First-principles data

Task: estimate the revPBE result for ferroselite (FeSe2).
Answer: calculated band gap 0.4 eV
Experiment gives it a band gap of 0.9 eV.

Task: estimate the PBEsol-1/2 result for monoclinic K3CdB5O10 (space group No. 14) (structure relaxed at the r²SCAN level).
Answer: calculated band gap 6.3 eV

Q: What does HSE06+D3 give for karrooite (MgTi2O5)?
A: The calculated band gap is 4.6 eV.
In the lab, it shows a band gap of 3.4 eV (pseudobrookite).

Task: estimate the G0W0@PBE result for rhombohedral GaF3 (structure relaxed at the r²SCAN level).
Answer: calculated band gap 9.6 eV
As measured, it has a band gap of 9.8 eV.

Task: estimate the SCAN result for chalcopyrite LiGaTe2.
Answer: calculated band gap 2.0 eV
Experiment gives it a band gap of 2.41 eV (chalcopyrite, single crystal, 298 K).

Q: What does r2SCAN0 give for KSbSe2 (space group P-1)?
A: The calculated band gap is 3.0 eV.

Q: What does B3LYP give for monoclinic BaTi5O11 (space group No. 14)?
A: The calculated band gap is 4.6 eV.

Q: What does r2SCAN+D4 give for orthorhombic EuCdGeS4 (space group No. 40)?
A: The calculated band gap is 0.4 eV.
In the lab, EuCdGeS4 (Ama2) shows a band gap of 2.5 eV (orthorhombic).

Q: What does r2SCAN, corrected for spin-orbit coupling give for monoclinic CsSbS2 (space group No. 14)?
A: The calculated band gap is 2.1 eV.

Task: estimate the PBE0 result for orthorhombic Ba2HgS5 (space group No. 62).
Answer: calculated band gap 3.4 eV

Task: estimate the BLYP result for delafossite CuInO2 (space group No. 166).
Answer: calculated band gap 0.2 eV

Task: estimate the hybrid DFT (HSE06) result for Ba2CuTeO6 (space group C2/m) (on the r2SCAN structure).
Answer: calculated band gap 3.5 eV